Simulation summary

Task: estimate the r2SCAN+SOC result for Na2Zn2O3 (P21/c).
Answer: VB spin splitting 0.00 meV, valence-band spin-splitting coefficient α 0.00 eV Å, conduction-electron spin splitting 0.00 meV and spin-splitting coefficient α for conduction electrons 0.00 eV Å

Q: What does r2SCAN+SOC give for LiTlZrBr6 (P-31c)?
A: The VB spin splitting is 0.00 meV, the valence-band spin-splitting coefficient α is 0.00 eV Å, the conduction-electron spin splitting is 0.00 meV and the spin-splitting coefficient α for conduction electrons is 0.00 eV Å.

Q: What does r2SCAN+SOC give for AsNaS2 (P21/c, no. 14)?
A: The VB spin splitting is 0.00 meV, the valence-band spin-splitting coefficient α is 0.00 eV Å, the conduction-electron spin splitting is 0.00 meV and the spin-splitting coefficient α for conduction electrons is 0.00 eV Å.

Q: What does r2SCAN+SOC give for AsBrCaSr (R3m, no. 160)?
A: The VB spin splitting is 0.00 meV and the conduction-electron spin splitting is 0.00 meV.

Q: What does r2SCAN+SOC give for K4Sr2SiP4 (Cc)?
A: The VB spin splitting is 0.00 meV and the conduction-electron spin splitting is 0.00 meV.

Q: What does r2SCAN+SOC give for As2NiRb2 (Cmcm, no. 63)?
A: The VB spin splitting is 0.00 meV, the valence-band spin-splitting coefficient α is 0.00 eV Å, the conduction-electron spin splitting is 0.00 meV and the spin-splitting coefficient α for conduction electrons is 0.00 eV Å.

Q: What does r2SCAN+SOC give for Ba2CeBe2As4 (C2/m)?
A: The VB spin splitting is 0.00 meV, the valence-band spin-splitting coefficient α is 0.00 eV Å, the conduction-electron spin splitting is 0.00 meV and the spin-splitting coefficient α for conduction electrons is 0.00 eV Å.

Task: estimate the r2SCAN+SOC result for C20H14N2O8 (P-1).
Answer: VB spin splitting 0.00 meV, valence-band spin-splitting coefficient α 0.00 eV Å, conduction-electron spin splitting 0.00 meV and spin-splitting coefficient α for conduction electrons 0.00 eV Å

Q: What does r2SCAN+SOC give for YAcO2Se (P4mm)?
A: The VB spin splitting is 0.00 meV, the conduction-electron spin splitting is 1 meV and the spin-splitting coefficient α for conduction electrons is 0.09 eV Å.

Q: What does r2SCAN+SOC give for RbNaIn2Br8 (I-4m2)?
A: The VB spin splitting is 0.00 meV and the conduction-electron spin splitting is 0.00 meV.

Task: estimate the r2SCAN+SOC result for YBiO2Se (P21/m).
Answer: VB spin splitting 0.00 meV, valence-band spin-splitting coefficient α 0.00 eV Å, conduction-electron spin splitting 0.00 meV and spin-splitting coefficient α for conduction electrons 0.00 eV Å

Task: estimate the r2SCAN+SOC result for Ag3BS3 (C2/c, no. 15).
Answer: VB spin splitting 0.00 meV, valence-band spin-splitting coefficient α 0.00 eV Å, conduction-electron spin splitting 0.00 meV and spin-splitting coefficient α for conduction electrons 0.00 eV Å